| crystal | system | method | remark | reaction energy (from the separated reactants to the separated products, at the best site found) [eV] |
|---|---|---|---|---|
| (-111) surface of monoclinic HfO2, hydroxylated with 2.3 terminal and 2.3 bridging OH per nm² | reaction O-H* + NbCl5 → O-NbCl4* + HCl (first ligand exchange), cell area 1.31 nm² | HSE06-D3(BJ)//r2SCAN+rVV10 | not checked against measurements | -2.51 |